Calculated properties

## Pt5Ga3 (space group #65), structure optimized with r2SCAN, axes chosen so that b > a > c
LAK results
remark: the lattice has imaginary phonons at 295 K in one or more functionals
resistivity–mean free path product for transport along a, constant-λ approximation: 10.2 ×10⁻¹⁶ Ω m²
product of bulk resistivity and electron mean free path for current along b, with constant mean free path: 31.0 ×10⁻¹⁶ Ω m²
(ρ₀λ)_c, constant mean free path: 13.3 ×10⁻¹⁶ Ω m²
resistivity scaling figure of merit ρλ (constant-λ approximation, from orientation-averaged σ): 14.6 ×10⁻¹⁶ Ω m²

## filled skutterudite LaOs4Sb12, geometry optimized at the r²SCAN level
r²SCAN + SOC results
ρ₀λ figure of merit in the constant-mean-free-path approximation: 44.2 ×10⁻¹⁶ Ω m²